Computed values

formula	space group	case	theory	remark	energy of formation [eV]
ZnTlGaO4	R3m	neutral Tl vacancy, 28-atom cell, from the pure elements	RPBE	-	5.77
rhombohedral ordered Ga0.5Al1.5O3	#146	neutral antisite Ga on the Al sublattice (Ga_Al) (site 2 of 3), 40-atom supercell, elemental reference states	WC	doubtful: it includes the strain energy of another functional's geometry	3.12
trigonal tellurium	-	neutral interstitial Cu (Cu_i), 27-atom supercell, elemental reference states	r2SCAN+D3(BJ)	doubtful: it includes the strain energy of another functional's geometry	1.08
trigonal Hf3CN2	#164	neutral Hf vacancy defect (Vac_Hf) (next to 3 C and 3 N), biaxial ε∥ = +0.8% in (0001) ({111} in cubic indices), 24 atoms/cell, μi from the pure elements	DFT (PBEsol)	doubtful: it includes the strain energy of another functional's geometry	5.08
trigonal MoWSTe3	#164	neutral W vacancy defect (Vac_W), 36-atom supercell, elemental reference states	DFT-LDA	doubtful: it includes the strain energy of another functional's geometry	2.73
rhombohedral Al4Cu2Ni	#160	neutral antisite Ni on the Al sublattice (Ni_Al) (site 3 of 4), 28-atom supercell, elemental reference states	DFT (PBE)	-	-0.81
monoclinic ordered W0.75Mo0.25Si2	#10	neutral W vacancy defect (Vac_W) (site 2 of 2), 24-atom supercell, elemental reference states	DFT (PBE)	doubtful: it includes the strain energy of another functional's geometry	3.02
RuIr2Si6	P-3m1	neutral Si vacancy (next to 1 Ir, 3 Ru and 6 Si), 36-atom cell, from the pure elements	LAK	doubtful: it includes the strain energy of another functional's geometry	0.21
Ta5NbC3	P1	neutral Ta vacancy (site 2 of 5), 36-atom cell, from the pure elements	DFT (r2SCAN)	-	5.54
rhombohedral RbCsO6Cl2	#160	neutral Cl vacancy defect (Vac_Cl) (site 2 of 2), 30-atom supercell, elemental reference states	PBE+D3(BJ)	doubtful: it includes the strain energy of another functional's geometry	1.24
monoclinic Al2Ga2GeO8	#12	neutral antisite Ge on the Ga sublattice (Ge_Ga), 26-atom supercell, elemental reference states	PET-OMat-S (machine-learned potential)	-	2.22
tetragonal ordered Ge0.5Si2.5N4	#82	neutral N vacancy defect (Vac_N) (next to 1 Ge and 2 Si), 28-atom supercell, elemental reference states	DFT (PBE)	-	3.94
hP12-tungsten diboride	-	neutral interstitial O (O_i), in the boron-rich limit, using a cell of 48 atoms	DFT (PBE)	-	2.03
tetragonal niobium phosphide	#109	neutral interstitial Li (Li_i), in the phosphorus-rich limit, using a cell of 36 atoms	DFT (PBEsol)	-	0.94
orthorhombic In6P5As	#21	neutral In vacancy defect (Vac_In) (next to 4 P), 24-atom supercell, elemental reference states	PET-OMat-S (machine-learned potential)	-	4.01
Pt2CdSn	P-6m2	neutral Sn-on-Cd antisite, 32-atom cell, from the pure elements	LAK	doubtful: it includes the strain energy of another functional's geometry	-0.50
trigonal Sn2TiSe6	#164	neutral interstitial F (F_i), 36-atom supercell, elemental reference states	r2SCAN+rVV10	doubtful: it includes the strain energy of another functional's geometry	-1.38
trigonal AlCuAg	#156	neutral antisite Ag on the Cu sublattice (Ag_Cu), 27-atom supercell, elemental reference states	PET-OMat-S (machine-learned potential)	-	0.09
Cd2SSe	P3m1	neutral Cd vacancy (site 2 of 6), 36-atom cell, from the pure elements	MACE-MPA-0 (machine-learned potential)	-	2.78
hexagonal CuSrSb	#194	neutral Cu vacancy defect (Vac_Cu), 24-atom supercell, elemental reference states	DFT (PBEsol)	-	0.26
Li2TaNbO6	R3	neutral Li interstitial, 40-atom cell, from the pure elements	DFT (r2SCAN)	-	-0.37
GST124	-	neutral Te vacancy defect (Vac_Te) (next to 6 Sb) in a sheet, 28-atom supercell, elemental reference states	BLYP	doubtful: it includes the strain energy of another functional's geometry	1.14
NaLiTa2O4	P-3m1	neutral Na-on-Ta antisite, under -0.8% of biaxial strain in the (0001) plane, 32-atom cell, from the pure elements	DFT (PBEsol)	doubtful: it includes the strain energy of another functional's geometry	2.96
trigonal TaTiN2	#164	neutral Ti vacancy defect (Vac_Ti), 36-atom supercell, elemental reference states	DFT-LDA	doubtful: it includes the strain energy of another functional's geometry	3.78